DFT results

RuSr2H6 (Fm-3m) was studied in r²SCAN+rVV10, where its magnetic moment equals 0.00 Bohr magnetons per atom.